First-principles data

ScLaInSn (F4̄3m, no. 216) / PET-OMat-S (machine-learned potential) / E_form -0.50 eV per atom
K₂SrCd₂S₄ (C2/m, no. 12) / HSE / theoretical lowest direct bandgap 2.679 eV
In3Al2P3As2 (Imm2) / HSE / theoretical lowest direct bandgap 1.575 eV
Sn₃P₄ (P4̄3m, no. 215) / GGA-PBEsol / E_form 0.06 eV per atom
Ge4C (R3m), +2% biaxial strain in the (0001) plane / HSE12 / mean atomic volume 18.8 Å^3/atom
BaAu₂P₂ (P2₁/m, no. 11) / GGA-PBEsol (remark: doubtful) / mass per unit volume 9.614 g/cc
HfRhNiSn (F4̄3m, no. 216) / r²SCAN / elastic stiffness constant C44 67.45 GPa / free-carrier plasma energy averaged over all directions 3.729 eV / ⟨ρλ⟩ (orientational average) 13.59 10⁻¹⁶ Ω m² / Poisson's ratio νH in the Hill approximation 0.403
KTlZn₂F₆ (Fm3̄m, no. 225) / WC / CBM effective mass 0.70 m_e
VMoSSe₃ (P3m1, no. 156) / rVV10 / lowest optical phonon frequency at Γ (imaginary shown as negative) 23.77 1/cm
TaNbAs₄ (Cm, no. 8) / GGA-PBEsol (remark: without LO-TO splitting) / highest phonon wavenumber at q = 0 (without LO–TO splitting) 289 1/cm
thortveitite-type Lu₂Si₂O₇, under biaxial strain of +3% in the (100) plane / PET-MAD-S 1.6 (machine-learned potential) / strain energy per atom 14.58 meV per atom / average in-plane stress (tensile positive) 6.180 GPa
Ti₂PtAu (Cmmm, no. 65) / r²SCAN / density of electronic states g(E) within roughly 0.2 eV on either side of the Fermi level 1.040 states/eV per atom / Fermi-surface average of vF 3.911 10⁵ m/s / free-carrier plasma energy averaged over all directions 5.641 eV / ⟨ρλ⟩ (orientational average) 7.127 10⁻¹⁶ Ω m²
ZrTaMo₂ (Fm3̄m, no. 225) / SCAN+rVV10 / density of electronic states g(E) within roughly 0.2 eV on either side of the Fermi level 1.105 states/eV per atom / Fermi-surface average of vF 5.443 10⁵ m/s
CdGeN₂ (I4̄2d, no. 122), under biaxial strain of -0.8% in the (001) plane / r²SCAN / lattice parameter a 4.893 Å / unit-cell edge length c 8.740 Å / mass per unit volume 6.763 g/cc / average nearest-neighbour interatomic distance 1.964 Å / shortest N–neighbor distance in the first coordination shell 1.864 Å / longest N–neighbour distance in the first coordination sphere 1.864 Å
CuSiSO₂ (Pmc2₁, no. 26), 4 GPa / MS-B86bl / density of electronic states g(E) within roughly 0.2 eV on either side of the Fermi level 0.294 states/eV per atom / spin polarization around the Fermi energy -71.58 % / largest atomic spin magnetic moment 0.261 μB
Au₂Ga₂GeO₆ (C2/m, no. 12), 9 GPa / GGA-PBEsol / lowest optical phonon frequency at Γ (imaginary shown as negative) 89.07 1/cm